DFT results

We ran HSE06+rVV10 on r2SCAN+rVV10 geometries on one Ti atom on free-standing monolayer h-BN with a single B vacancy (where it lands, in a periodic sheet of 71 atoms) and found that its absolute HOMO level on the vacuum scale, atom side is -4.36 eV and its LUMO energy referenced to vacuum at the atom-bearing face is -1.62 eV.